With r2SCAN, we obtain for Fe4Pt5Al (P4/mmm) an interband imaginary permittivity ε″ at 3 eV of 16 and an interband imaginary permittivity ε″ at 5 eV of 7.2.